Simulation summary

compound  symmetry  case  theory  result
hexagonal Fe6MnGe  P-6m2  -  r2SCAN meta-GGA  lattice constant a 5.245 Å; lattice constant c 4.267 Å; density 7.558 g/cm³; mean distance to the nearest neighbour 2.518 Å; shortest distance from Mn to its first shell of neighbours 2.624 Å; longest distance from Mn to its first shell of neighbours 2.663 Å
CdZn4SeTe4  Imm2  -  SevenNet-l3i5 (machine-learned potential)  lowest optical phonon at the zone centre (negative if imaginary) 36.97 cm⁻¹
orthorhombic W5Ta7  Cmmm  -  SOGGA11  density of states within about 0.4 eV of the Fermi level 0.855 states/eV per atom
monoclinic C4H10Se  P21  at 1 GPa  r2SCAN+D3(BJ)  electron effective mass 1.07 electron masses